monoclinic HfO2 in P21/c, interstitial Ir, charge +2, spin 1/2, about Ci symmetry, nucleus: O with 1 Ir at 2.01 Å and 3 Hf at 2.13 to 2.23 Å, 2.01 Å from the atom with the most spin, mean of 2 alike
functional: r²SCAN on HSE06 geometries
¹⁷O CQ: -4.97 MHz
Voronoi spin population of the atom: 0.019 electrons

monoclinic ZrO2 in No. 14, pair made of a Sc atom occupying a Zr lattice site and a Sc atom occupying a Zr lattice site (Sc_Zr–Sc_Zr), charge -1, spin 1/2, about C1 symmetry, nucleus: O with 2 Zr at 2.02 to 2.13 Å and 1 Sc at 2.06 Å, 2.79 Å from the atom with the most spin
functional: r²SCAN on HSE06 geometries
remark: this charge is never the stable one
¹⁷O CQ: 0.71 MHz
Voronoi spin population of the atom: 0.038 electrons